compound; system; functional; remark; log10(R_Cu(111)/R_SiOCH) for uptake at 150 °C; log10(R_Cu(111)/R_SiOCH) for uptake at 350 °C
bare Cu(111) vs. methylated a-SiO2 as a SiOCH model (2.8 nm⁻² Si-CH3, 1.4 nm⁻² OH); "initial uptake of RuO4 after the inhibitor (dimethylamino)dimethyl(octyl)silane (100 Pa; a full layer wherever it stays), precursor at 10 Pa"; transition-state theory on rev-vdW-DF2//r²SCAN+rVV10 (no better than guessing on published processes); "this method missed its lab check on sticking probabilities; first steps on ideal surfaces, not a film's selectivity; one patch of a glass that a learned potential made; the slab may have a lower form; this approach missed its lab check on selectivity; uptake on Cu(111) may be too high; uptake on SiOCH may be too low"; 11.1; 10.6